We ran MS0 on B2 FeAl (uniaxially strained by +2% along [110], zero transverse strain) (remark: doubtful: the cells may be in different spin or electronic states, so their differences needn't come from the stated change) and found that its magnetic moment per atom is 0.38 μ_B/atom.

When SrMnNiGe2 (F222) (F222 order) is calculated with hybrid DFT (HSE06), the magnetic moment per atom is 0.87 μ_B/atom.

We ran HSE06+BSE on rhombohedral Ba3As2O8 (R-3m, rhombohedral) (in the unit cell of Ba3Nb2O8) and found that its binding energy of the lowest Q = 0 exciton is 1.035 eV and its n at 589 nm including e–h interaction is 1.882.

When rhombohedral HgZn3S3Te (R3m, rhombohedral) is calculated with Stillinger-Weber (force field), the modulus of rigidity (Hill average) is 24.28 GPa, the Young's modulus E in the Hill approximation is 67.15 GPa, the stiffness matrix element C11 is 143.7 GPa, the stiffness matrix element C12 is 79.16 GPa, the stiffness matrix element C13 is 79.23 GPa and the stiffness matrix element C33 is 108.1 GPa.

When orthorhombic Hf4Zr2FeAs2 (Amm2, orthorhombic) is calculated with DFT (r2SCAN), the electronic DOS in a window of about ±0.2 eV centered on the Fermi energy is 0.797 states/eV per atom.

When orthorhombic Pd4In (Imma, orthorhombic) is calculated with DFT (r2SCAN), the electronic DOS in a window of about ±0.2 eV centered on the Fermi energy is 0.652 states/eV per atom.

When tetragonal WPt7 (I4/mmm, tetragonal) is calculated with EAM (force field), the softest optical mode frequency at q = 0 (negative if unstable) is 66.22 cm^-1.

We ran hybrid DFT (HSE06) on perovskite BiInO3 (Pna21, orthorhombic) (+0.75% (100) biaxial strain) and found that its onset energy of strong light absorption (abs. coeff. 10/μm) is 4.330 eV, its reflectivity at 589 nm is 15.70 %, its index of refraction at 589 nm is 2.313, its Im(ñ) at 589 nm is 0.000, its index of refraction at 193 nm is 2.212 and its Im(ñ) at 193 nm is 1.442.

We ran rVV10 on 1T-NbSe2 and found that its electronic DOS in a window of about ±0.2 eV centered on the Fermi energy is 0.643 states/eV per atom and its average v_F is 4.312 10⁵ m/s.

When GaAl2B2P5 (R3m) (on the lattice of GaAl2B2As5) is calculated with DFT (PBEsol), the median ħω of optical transitions is 4.363 eV.

We ran AM05 on trigonal Zr6N6TeS2 (P-31m, trigonal) and found that its volume per atom is 15.1 Å³/atom.

When orthorhombic FeCo2Ni2Pt (Amm2, orthorhombic) (Amm2 ordered phase, 71% dissimilar pairs) is calculated with EAM (force field), the volume per atom is 11.4 Å³/atom.

When orthorhombic Ti2Ni3 (Cmcm, orthorhombic) (+2% uniaxial deformation along [100]) is calculated with SG4, the volume per atom is 12.6 Å³/atom.

We ran optB88-vdW on C2H8IN (C2/m) (at 4.5 GPa) (remark: without LO-TO splitting) and found that its highest-frequency Γ mode without LO–TO splitting is 3056 cm^-1.

We ran MACE-MPA-0 (machine-learned potential) on Ti8Ru3Cu5 (P4mm) and found that its bulk modulus B is 142 GPa.

When Mo4AuGeC2 (P-6m2) (-2.4% uniaxial strain along [11-20]) is calculated with r2SCAN+SOC, the electronic DOS in a window of about ±0.2 eV centered on the Fermi energy is 0.554 states/eV per atom.

We ran CHGNet 0.3.0 (machine-learned potential) on orthorhombic TaMoAuAl5 (Pmm2, orthorhombic) ((100) plane strained biaxially by +1%, remaining dimensions unchanged) (remark: doubtful: it relaxed to a cell whose proportions differ from the given one's by over 8%) and found that its strain energy per atom is 2.429 meV atom⁻¹ and its mean biaxial stress (tension positive) is 2.320 GPa.

When trigonal TiWNbC3 (P3m1, trigonal) is calculated with mBEEF, the E_f is -0.45 eV atom⁻¹.

When hexagonal AuBiO2 (P63/mmc, hexagonal) is calculated with TASK, the directional harmonic mean hole mass ⟨1/m_h*⟩⁻¹ is 1.379 m_0.

We ran DFT (PBEsol) on orthorhombic RuCuAl (Imma, orthorhombic) (+1% uniaxial deformation along [001]) and found that its electronic DOS in a window of about ±0.2 eV centered on the Fermi energy is 0.841 states/eV per atom, its spin polarization near the Fermi level is -16.43 %, its max. atomic spin moment m_s is 0.456 Bohr magnetons, its strain energy per atom is 0.928 meV atom⁻¹ and its uniaxial stress (+ tensile, − compressive) is 2.480 GPa.

We ran BLYP on InGeP (P3m1) (remark: doubtful: it includes the strain energy of another functional's geometry) and found that its relative total energy (P63mc phase taken as zero) is 14.12 meV atom⁻¹.

We ran HSE03 on tetragonal ZrTiPd2 (P4/mmm, tetragonal) (-1.5% (001) biaxial strain) and found that its electronic DOS in a window of about ±0.2 eV centered on the Fermi energy is 0.676 states/eV per atom and its average v_F is 4.724 10⁵ m/s.

We ran PBEsol+SOC on tetragonal V2Ir3Zn (P4/mmm, tetragonal) (under an applied pressure of 4.5 GPa) and found that its electronic DOS in a window of about ±0.2 eV centered on the Fermi energy is 0.915 states/eV per atom.

When orthorhombic In3GaAs2Sb2 (Pmm2, orthorhombic) is calculated with PET-MAD-S 1.6 (machine-learned potential) (remark: without LO-TO splitting), the highest-frequency Γ mode without LO–TO splitting is 227 cm^-1.